Calculated properties

formula, method, remark, ΔH_rxn at 298 K [kJ/mol]
gas-phase formation of Zr(NH2)4 and HCl from Zr(NH2)3Cl and NH3 by protonolysis, PBE0-D3(BJ)//ωB97X-D3(BJ), the same calculation in ωB97M-V missed its lab check on transition metals' reaction enthalpies, 115.9
vapor-phase conversion of RhCl(CO)2 into RhH(PH2)Cl(CO)2 via PH3 oxidative addition, PBE0-D3(BJ)//ωB97X-D3(BJ), "the same calculation in ωB97M-V missed its lab check on transition metals' reaction enthalpies; a species has a lower, rearranged form; the bond is only partly broken in the product", -50.7